At the r²SCAN+rVV10 level, a wurtzite Al0.67Sc0.33N(0001) film sandwiched between two Pt(111) electrodes under short-circuit boundary conditions (8 cation planes thick, ordered alloy with zigzag chains of the rarer cation, fcc Pt strained to fit the film, abrupt single-domain model, polarized from bottom to top, with one N vacancy in the layer of cation plane 2 from the bottom, one per 55 Å², neutral cell, planes counted from the interface that the polarization points away from) (remark: not checked against measurements) shows a defect-induced band shift relative to the Fermi level in cation plane 7 of -0.06 eV and a defect-induced band shift relative to the Fermi level in cation plane 8 of -0.03 eV.